[DFT-r2SCAN] amorphous phase of InGaZnO4 (270 K/ps quench), In atom (bonded to 5 O; 3.66 Å from the defect) at an O vacancy (charge 0; the missing O was bonded to 1 In and 2 Ga; nearest metals Ga at 1.4 Å, Ga at 1.5 Å, In at 2.3 Å, In at 3.3 Å and In at 3.7 Å) (remark: such values missed their lab check, which had only other elements; a learned potential made the glass; includes a lasting rearrangement of the glass): C_Q (e²qQ/h) of ¹¹⁵In = 230 MHz, EFG asymmetry parameter η = 0.53